{"formula": "a-InGaZnO4", "case": "O atom (neighbours Ga at 1.84 Å (which has 4 O), Ga at 1.88 Å (4 O), In at 2.29 Å (6 O), Zn at 2.39 Å (5 O); 3.27 Å from the defect) at interstitial H (charge -1; as H on metal; nearest metals Ga at 1.5 Å, Zn at 2.3 Å, Ga at 2.5 Å, Ga at 2.9 Å and Zn at 3.0 Å)", "xc": "LAK on r²SCAN geometries", "remark": "such values missed their lab check; a learned potential made the glass; the structure isn't a minimum in HSE06; usually not the lowest form at this charge; the sign means little, as η is near 1", "¹⁷O QCC (C_Q) [MHz]": -3.36, "electric field gradient asymmetry parameter": 0.89}
{"formula": "amorphous In-Ga-Zn oxide (In:Ga:Zn = 5:1:3)", "case": "O atom (bonded to 2 In and 1 Ga; 2.87 Å from the defect) at an O vacancy holding two H (charge 0; as two H on metals; the missing O was bonded to 2 In and 1 Zn; nearest metals In at 2.1 Å, In at 2.1 Å, Zn at 2.2 Å, In at 3.2 Å and Zn at 3.2 Å)", "xc": "HSE06 on r²SCAN geometries", "remark": "such values missed their lab check; a learned potential made the glass; the sign means little, as η is near 1", "¹⁷O QCC (C_Q) [MHz]": 4.16}